First-principles data

compound & symmetry & case & method & computed E$_g$^dir [eV] \\
\hline
CdZnAl4O8 & F-43m & +3% uniaxial strain along [110] & PBE & 2.944 \\